DFT results

compound; case; theory; remark; result
trimethyl(pyrrolidino)silane adsorbed on Co(0001), with a full layer of H in fcc hollows; undissociated, 1.19 molecules/nm²; rev-vdW-DF2; not checked against measurements; adsorption energy (negative if bound) -0.68 eV
short-circuited TiN(111)/Pca2_1-Hf0.5Zr0.5O2(001)/TiN(111) heterostructure with each electrode terminated by its Ti plane; 8 cation planes thick, ordered alloy, rock-salt TiN strained to fit the film, abrupt single-domain model, polarization counted from cubic fluorite, with 1 O removed for each outermost cation at its top interface, polarized toward the top interface, at the interface that the polarization points away from; r2SCAN+rVV10; not checked against measurements; "areal density of contacts from the film's O to the electrode's Ti 22.7 per nm²; shortest length of contacts from the film's O to the electrode's Ti 2.07 Å; mean length of contacts from the film's O to the electrode's Ti 2.16 Å; areal density of contacts from the film's Zr to the electrode's Ti 13.9 per nm²; shortest length of contacts from the film's Zr to the electrode's Ti 2.89 Å; mean length of contacts from the film's Zr to the electrode's Ti 3.46 Å"
P-doped silica glass (PSG, atomic P/Si = 1/8, Si32P4O74 supercell); reaction P=O + H2O → P(OH)-OH of one molecule with one P=O bond, selected typical bond: 1.45 Å, bonds from target P to O: 1.45, 1.57, 1.57 and 1.58 Å, coordination of the double-bond O: 1 P; transition-state theory on r2SCAN+rVV10; "not checked against measurements; the glass is a bond-switching model; no tunnelling or back reaction"; log10 of the prefactor in s⁻¹ (including the zero-point term, 900 °C) 12.7
4-cation-layer brookite TiO2(111) slab in vacuum; 9.2 x 5.4 x 5.1 Å reference cell for hkl, uncovered surfaces; r2SCAN+rVV10; not checked against measurements; "mean bond length of O bound to 2 cations (at the surface) 1.83 Å; mean Bader charge of O bound to 2 cations (at the surface) -1.06 e; mean bond length of O bound to 3 cations (at the surface) 1.98 Å; mean Bader charge of O bound to 3 cations (at the surface) -1.19 e"